Computed values

Task: estimate the TASK result for BaAg2SiSe4 (I-42m).
Answer: electron effective mass m* 0.21 m₀

Task: estimate the DFT (PBEsol) result for Sc3InS6 (R3, rhombohedral).
Answer: electron effective mass m* 0.72 m₀

Q: What does DFT (PBEsol) give for AuAlS2 (I-42d, tetragonal)?
A: The electron effective mass m* is 0.14 m₀.

Task: estimate the DFT (PBEsol) result for Ga4P2AsSb (Pmm2) (on the lattice of Al4P2AsSb) (remark: doubtful: the gap is so narrow that the bands may be inverted).
Answer: electron effective mass m* 0.04 m₀

Task: estimate the HSE06 hybrid DFT result for NaCuZnSnSe4 (I-4).
Answer: electron effective mass m* 0.15 m₀

Q: What does rMS-RPBEl give for AgHgPS4 (Pc, monoclinic)?
A: The electron effective mass m* is 0.33 m₀.

Task: estimate the r2SCAN+rVV10 result for VPb2Br6 (C2/m, monoclinic) (remark: doubtful).
Answer: electron effective mass m* 0.74 m₀

Q: What does HSE06 hybrid DFT give for Al2InB2As5 (Cm)?
A: The electron effective mass m* is 0.31 m₀.

Q: What does DFT-LDA give for MgTlInZnF6 (F-43m)?
A: The electron effective mass m* is 0.42 m₀.

Q: What does DFT (PBEsol) give for PbSn4O9 (C2, monoclinic)?
A: The electron effective mass m* is 1.65 m₀.

Task: estimate the r2SCAN-L result for BeMgCd2Te2Se2 (Cmm2, orthorhombic).
Answer: electron effective mass m* 0.17 m₀

Task: estimate the AM05+U result for Mg2CdHgZnS5 (Cm).
Answer: electron effective mass m* 0.20 m₀

Task: estimate the DFT (PBEsol) result for YSi2TaS8 (I-4m2, tetragonal) (remark: doubtful).
Answer: electron effective mass m* 0.31 m₀

Q: What does DFT (PBEsol) give for YScGaN3 (P3m1, trigonal)?
A: The electron effective mass m* is 0.35 m₀.

Q: What does WC give for K2AgYI6 (R3, rhombohedral)?
A: The electron effective mass m* is 0.62 m₀.

Task: estimate the DFT (PBEsol) result for LiAgMoO4 (I-4, tetragonal).
Answer: electron effective mass m* 0.91 m₀

Q: What does r2SCAN meta-GGA give for CuGaSTe (I2_12_12_1, orthorhombic)?
A: The electron effective mass m* is 0.12 m₀.

Q: What does r2SCAN meta-GGA give for In2GaAl3Sb6 (C222, orthorhombic)?
A: The electron effective mass m* is 0.14 m₀.

Task: estimate the mTASK result for LuSc3S3O4 (Amm2, orthorhombic) (remark: doubtful).
Answer: electron effective mass m* 0.39 m₀

Q: What does rSCAN give for Sc2O2Se (P-3m1, trigonal)?
A: The electron effective mass m* is 0.77 m₀.

Q: What does r2SCAN meta-GGA give for Fr2MoOI5 (I4mm, tetragonal) (remark: not the ground state)?
A: The electron effective mass m* is 1.25 m₀.

Q: What does r2SCAN+rVV10 give for ZrSe2Br2 (C2/m, monoclinic)?
A: The electron effective mass m* is 0.94 m₀.

Q: What does MS0 give for Sr2Bi2O2Te3 (C2/m, monoclinic) (remark: doubtful)?
A: The electron effective mass m* is 0.34 m₀.

Task: estimate the HISS result for BeHg6Te7 (R3m, rhombohedral).
Answer: electron effective mass m* 0.04 m₀